* α-Si$_{3}$N$_{4}$ (space group P31c), interstitial phosphorus atom (P$_{\mathrm{i}}$), in the growth that favours it most, with chemical potentials relative to the elements of 0 eV for P: r2SCAN with HSE06 band edges (remark: a lower state may be missing; not checked against measurements) formation energy ΔE$_{f}$ with the Fermi level at the center of the bandgap 5.35 eV
* 2H-WSe$_{2}$, rhodium-for-tungsten substitution (Rh$_{\mathrm{W}}$), with the pure elements as reservoirs: r2SCAN+rVV10 with HSE06 band edges (remark: not checked against measurements) formation energy ΔE$_{f}$ with the Fermi level at the center of the bandgap 2.85 eV, defect charge state q (E$_{F}$ at midgap) 0.00 e
* ZnTe (space group F-43m), carbon-for-zinc substitution (C$_{\mathrm{Zn}}$), with the pure elements as reservoirs: rev-vdW-DF2 with HSE06 band edges (remark: not checked against measurements) formation energy ΔE$_{f}$ with the Fermi level at the center of the bandgap 5.26 eV, defect charge state q (E$_{F}$ at midgap) 0.00 e
* anatase TiO2 (space group I41/amd), interstitial W, with the pure elements as reservoirs: r2SCAN with HSE06 band edges (remark: a lower state may be missing; an unsure finite-size correction; not checked against measurements) formation energy ΔE$_{f}$ with the Fermi level at the center of the bandgap -4.71 eV, defect charge state q (E$_{F}$ at midgap) 6 e
* AlSb (space group F-43m), interstitial tantalum atom (Ta$_{\mathrm{i}}$), with the pure elements as reservoirs: r2SCAN+rVV10 with HSE06 band edges (remark: a lower state may be missing; not checked against measurements) formation energy ΔE$_{f}$ with the Fermi level at the center of the bandgap 3.31 eV, defect charge state q (E$_{F}$ at midgap) 1 e
* α-quartz SiO$_{2}$, sulfur-for-oxygen substitution (S$_{\mathrm{O}}$), with the pure elements as reservoirs: r2SCAN with HSE06 band edges (remark: not checked against measurements) formation energy ΔE$_{f}$ with the Fermi level at the center of the bandgap 4.21 eV, defect charge state q (E$_{F}$ at midgap) 0.00 e
* diamond-cubic Ge, interstitial gold atom (Au$_{\mathrm{i}}$), with the pure elements as reservoirs: rev-vdW-DF2 with HSE06 band edges (remark: an unsure finite-size correction; a lower state may be missing; not checked against measurements) formation energy ΔE$_{f}$ with the Fermi level at the center of the bandgap 2.72 eV, defect charge state q (E$_{F}$ at midgap) 1 e
* alpha-As$_{2}$Te$_{3}$, oxygen-for-tellurium substitution (O$_{\mathrm{Te}}$), on the 4i site with 3 As neighbours at a mean 2.82 Å, with the pure elements as reservoirs: r2SCAN+rVV10 with HSE06 band edges (remark: a lower state may be missing; not checked against measurements) formation energy ΔE$_{f}$ with the Fermi level at the center of the bandgap -1.09 eV, defect charge state q (E$_{F}$ at midgap) 0.00 e